hexagonal GaP, +1.5% uniaxial strain along [1-100], other dimensions held
functional: WC
hole mass (harmonic mean over directions): 0.251 m_e
experimental value: unstrained GaP (F-43m): hole mass 0.67 m_e (300 K)

Li2Be2AsSb (P-6m2, #187)
functional: PBE+D3(BJ)
hole mass (harmonic mean over directions): 0.316 m_e